DFT results

Hf$_2$BAs (0001) [P6$_3$/mmc] was studied in r²SCAN, where its surface energy equals 2.12 J/m².
Zr$_4$Pt$_2$N [Fd-3m] was studied in r²SCAN, where its shear modulus equals 77 GPa and its Young's modulus equals 203 GPa.
Within Boltzmann equation in PET-MAD, on a structure that the potential relaxed and DFT didn't, HgCo$_2$O$_4$ [Fd-3m] (temperature: 300, grain: 50) is found to have a mean lattice thermal conductivity at 300 K by the Boltzmann equation in a learned potential of 6.60 W/(m K), a lattice thermal conductivity in its best direction at 300 K by the Boltzmann equation in a learned potential of 6.60 W/(m K), a lattice thermal conductivity in its worst direction at 300 K by the Boltzmann equation in a learned potential of 6.60 W/(m K), a ratio of the best direction's lattice thermal conductivity to the worst's at 300 K by the Boltzmann equation in a learned potential of 1.00, a mean lattice thermal conductivity with one isotope of each element at 300 K by the Boltzmann equation in a learned potential of 6.61 W/(m K) and a mean width of the phonons, as a share of their frequency, at 300 K by the Boltzmann equation in a learned potential of 2.36 %.
Within PBEsol, with the gap widened to HSE06's, MgZn7Se8 [F-43m] is found to have an electronic permittivity with the gap widened to HSE06's of 5.9 and a static permittivity with the gap widened to HSE06's of 9.2.
Sn$_7$Ir$_3$O$_{20}$ [Cmmm] was studied in r²SCAN, where its net magnetic moment equals 0.00 μB per atom.
Al$_2$SiAs$_2$Se$_2$ [P-42m] was studied in r²SCAN+rVV10, where its shear modulus equals 36 GPa and its Young's modulus equals 91 GPa.
Within r²SCAN+rVV10, Reuss's bound at 300 K, Cs2AgNbTe4 [P-1] is found to have a Reuss bulk modulus at 300 K by r2SCAN of 14.8 GPa.
The (210) surface of BiCoTe [P213] (no spin) was studied in r²SCAN+rVV10, where its ionization potential equals 4.66 eV.